Calculations on a (11$\bar{2}$0) slab of Cs$_{12}$Pd$_5$C$_{10}$ (R$\bar{3}$) with DFT (r2SCAN) yield a WF of 2.18 eV.

With DFT (r2SCAN), we obtain for Mg2Pd2Al (I4/mmm) an incompressibility of 83 GPa.

With DFT (r2SCAN), we obtain for Zr$_4$Be$_2$Si$_2$C$_7$ (P$\bar{3}$m1) a crystal density of 5.12 g/cm3, a cohesive energy E$_c$ of 6.61 eV atom⁻¹ and a DOS at E$_F$ of 0.209 per eV per atom.

Calculations on RhAl2 (I4/mmm) with DFT (r2SCAN) yield an incompressibility of 170 GPa.

Calculations on Cu$_2$InAlO$_4$ (P2/c) with DFT (r2SCAN) yield an incompressibility of 160 GPa.

Calculations on monoclinic Na2HgGeO4 (C2/c, No. 15) with hybrid DFT (HSE06) yield a calculated smallest valence-to-conduction band separation at the same k-point of 2.70 eV.

Calculations on Lu$_{15}$Ga$_5$Sn$_4$ (Cmcm) with DFT (r2SCAN) yield a shear modulus of elasticity of 54 GPa and a Young modulus of 128 GPa.

Calculations on a (01$\bar{1}$2) slab of LaInO$_3$ (R$\bar{3}$) with DFT (r2SCAN) yield a surface energy σ of 0.87 J/m^2.